* monoclinic Ti$_{18}$Ta$_2$O$_{41}$ in C2: r2SCAN+U density ρ 4.50 g/cm3, decomposition energy (negative if stable) 34 meV per atom
* orthorhombic Pd$_2$AsP$_2$Se in P2$_1$2$_1$2: r2SCAN meta-GGA density ρ 6.41 g/cm3, decomposition energy (negative if stable) 93 meV per atom, E$_{coh}$ 3.74 eV per atom, N(E$_F$) 0.22 per eV per atom
* rhombohedral Bi$_2$Ge$_3$Se$_6$ in R3m: r2SCAN+rVV10 density ρ 6.52 g/cm3, decomposition energy (negative if stable) 78 meV per atom, E$_{coh}$ 3.30 eV per atom, N(E$_F$) 0.16 per eV per atom
* LiZr6Zn7 in R-3: r2SCAN meta-GGA density ρ 6.69 g/cm3, decomposition energy (negative if stable) 34 meV per atom, E$_{coh}$ 3.56 eV per atom, N(E$_F$) 0.55 per eV per atom